Calculated properties

At the r2SCAN ΔSCF on HSE06 geometries level, a Zn atom (bonded to 4 O at 1.94 to 2.14 Å; 2.8 Å from the defect's centre; 0.4 Å into the amorphous InGaZn4O7 from the interface) at an O vacancy with added F (charge +1; 1.0 Å into the amorphous InGaZn4O7 from the interface) in a stack of amorphous Al2O3 on amorphous InGaZn4O7 (remark: atoms' shifts narrowly missed their lab check; one small model of the interface; includes a wider rearrangement of the stack) shows a core-level Zn 2p binding-energy shift (relative to the mean line inside the amorphous InGaZn4O7 without the defect) of 1.15 eV.

According to r2SCAN ΔSCF, a Zn atom (with a share of the trapped electrons; neighbours O at 1.95, 2.08 and 2.13 Å; nearest metal Ga at 2.40 Å; 1.39 Å from the defect) at an O vacancy (charge 0; the missing O was bonded to 2 Ga and 1 Zn; nearest metals Zn at 1.4 Å, Ga at 1.7 Å, Ga at 3.0 Å, Ga at 3.1 Å and Ga at 3.4 Å) in amorphous Ga-Zn-O with Ga:Zn = 1:1 (remark: not checked against measurements; a learned potential made the glass) has a core-level Zn 2p binding-energy shift (relative to its element's mean in the defect-free film) of -0.22 eV.